Simulation summary

* Al2GaScN4 (space group P3m1, #156): PW91 hole mass (harmonic mean over directions) 0.659 m_e
* Sr2BrI3 (space group P3m1): BLYP+D3 hole mass (harmonic mean over directions) 0.748 m_e
* AlGaAg2S4 (space group Ama2, #40): r2SCAN+rVV10 hole mass (harmonic mean over directions) 0.602 m_e, energy relative to the I-4 order 102.0 meV/atom
* B2NAs (space group P-6m2, #187): rev-vdW-DF2 hole mass (harmonic mean over directions) 0.105 m_e
* MgSiN2 (space group P3m1, #156): PBE (remark: doubtful) hole mass (harmonic mean over directions) 0.974 m_e
* AlBN2 (space group P-4m2), -1% biaxial strain in the (100) plane: r²SCAN (remark: doubtful) hole mass (harmonic mean over directions) 0.740 m_e
* ZnMg5S6 (space group C2/m, #12): r²SCAN (remark: doubtful) hole mass (harmonic mean over directions) 0.780 m_e
* SnZn2O4 (space group Pbam, #55), +1% biaxial strain parallel to (001), zero out-of-plane strain: r²SCAN (remark: doubtful) hole mass (harmonic mean over directions) 2.382 m_e